DFT results

diamond cubic Si [Fd-3m], interstitial N next to interstitial O, charge 0, spin 1/2, about Cs symmetry, nucleus: Si with 4 Si at 2.36 to 2.43 Å, 5.63 Å from the atom with the most spin / r2SCAN on HSE06 geometries (remark: this charge is never the stable one; the isotropic part lacks core polarization) / Si-29 contact hyperfine constant: -89.4 MHz / ²⁹Si anisotropic hyperfine parameter b (with A∥ = a + 2b): -5.81 MHz